Calculated properties

Within transition-state theory on optB88-vdW//r²SCAN+rVV10, SiH3(NSi2H6) adsorbed on amorphous SiO2 with 4.1 OH per nm² (1.45 nm² cell, gas at 10 Pa) (remark: not checked against measurements; one patch of a glass that a learned potential made; the slab has a lower form) is found to have a log10 of the equilibrium site occupancy (fraction of sites) by the intact molecule at 250 °C, neglecting reactions of -5.0.
The reaction MoCl5 → MoCl4* + Cl* at a full inhibitor layer of butylphosphonic acid (bound by BuPO3H2 → PC4H10O3* + H*; 3.8 per nm²), less one molecule per cell, on bare C54-phase TiSi2(001) (1.57 nm² surface unit cell, gas-phase pressure of 10 Pa) was studied in transition-state theory on r²SCAN+rVV10 (remark: not checked against measurements; an unconfirmed saddle; other bonds change too; the slab has a lower form; with estimated vibrations), where its log k_b (base 10, backward reaction, s⁻¹) at 400 °C equals 6.2 and its log10 of the reaction probability at 400 °C equals 0.0.
Within r²SCAN+rVV10, 1,3-diisopropyltriazene adsorbed on bare Cu(111) (non-dissociative adsorption, θ = 0.67 nm⁻²) is found to have a d_min(N_ads-Cu_surf) of 2.02 Å, a largest-magnitude change in N-N bond length on adsorption (signed) of -0.049 Å, a largest change in d(C–N) from the free to the adsorbed molecule of 0.027 Å and a largest change in d(N–H) from the free to the adsorbed molecule of 0.020 Å.
a polar o-phase (Pca21) HfO2 (001) film with 6 layers of metal ions and vacuum on both sides (polar c direction, each 52 Å² 1×2 cell carrying 2 OH⁻ on its positive polar surface and as many H⁺ on its negative one, with 1 Si in place of Hf in the outermost cation plane on the positive side) was studied in r²SCAN on r²SCAN+rVV10 geometries (remark: not checked against measurements; sensitive to the arrangement of H), where its vacuum-level offset of the doped film minus that of the undoped film (positively polarized surface relative to negatively polarized surface) equals -0.24 eV.
HNMe2 adsorbed on fluorinated bixbyite Y2O3(111), with 3.1 bridging F per nm² (non-dissociative adsorption, θ = 0.52 nm⁻²) was studied in ωB97M-V//r²SCAN+rVV10 (remark: not checked against measurements), where its binding energy to the surface (negative if bound) equals -1.30 eV.
OH adsorbed on the clean NiSi(010) surface, indexed in the Pnma setting with b shortest (non-dissociative adsorption, θ = 0.89 nm⁻²) was studied in vdW-DF2 (remark: the thin slab distorts; the surface is metastable, as it has a lower form), where its d_min(O_ads-Si_surf) equals 1.68 Å.
Within scalar-relativistic r²SCAN, an isolated pair of neutral Cr and Ag atoms (lowest electronic state found, head-on collision, by centre-of-mass energy) (remark: not checked against measurements) is found to have a distance of closest approach at 1 eV of 1.945 Å, a distance of closest approach at 3 eV of 1.811 Å, a distance of closest approach at 10 eV of 1.583 Å, a distance of closest approach at 30 eV of 1.339 Å, a distance of closest approach at 100 eV of 1.054 Å and a distance of closest approach at 300 eV of 0.818 Å.
the MoO2Br2/H2 thermal ALD process for Mo on Mo(110) (doses: 10 Pa for 2 s then 100 Pa for 10 s, with 5 s purges) was studied in a mean-field microkinetic model on rev-vdW-DF2 (worse than guessing on published processes) (remark: this model missed its lab check; saturation is unsure, as dense layers rebuild the surface; no growth of Mo; that may be false, as this functional puts deposition too far uphill), where its net number of Mo atoms deposited per unit area per cycle at 100 °C equals 0.00 atoms/nm² and its net number of Mo atoms deposited per unit area per cycle at 200 °C equals 0.00 atoms/nm².
Within HSE06 hybrid DFT, O-site vacancy in amorphous quaternary In–Ga–Zn–O, In:Ga:Zn = 5:1:3 (168-atom supercell, sample 1) (remark: a learned potential made the glass; not checked against measurements; a lower path may be missing) is found to have an activation energy for long-range migration out of the deepest trap site, charge +2 of 1.23 eV.
The band of the antisymmetric deformation of GeH3 bonded to Ge (2 modes per cell) at the reacting site before the step GeH3* → GeH* + H2(g) (at two bonded surface atoms (Ge-GeH3 and Ge-H)) on otherwise H-terminated Si(110) (simulation cell of 1.3 nm²) was studied in DFT (PBEsol) (remark: not checked against measurements; rough, from few k-points), where its in-plane infrared intensity I_x + I_y per cell equals 130 km/mol.
the post-reactive complex for NbCl5 + AlH3 → NbHCl4 + AlH2Cl (ligand exchange, gas phase) (singlet state) was studied in PBE0-D3(BJ)//ωB97X-D3(BJ) (remark: not checked against measurements), where its ΔH(298 K) relative to separated reactants equals -173.6 kJ/mol.
the Al(111)/w-Al0.67Sc0.33N(0001)/Al(111) capacitor in short circuit (8 cation planes thick, ordered alloy with zigzag chains of the rarer cation, fcc Al strained to fit the film, abrupt single-domain model, with 1/3 N added for each outermost cation at its top interface, polarized away from the top interface) was studied in RPBE on r²SCAN+rVV10 geometries (remark: the same calculation in HSE06 missed its lab check; an electrode reconstructed), where its electron SBH at the interface on the tail side of the polarization vector equals 0.73 eV, its electron barrier height for polarization directed toward the interface equals 0.99 eV, its hole barrier height for polarization directed away from the interface equals 2.29 eV and its hole injection barrier at the electrode to which the polarization points equals 2.03 eV.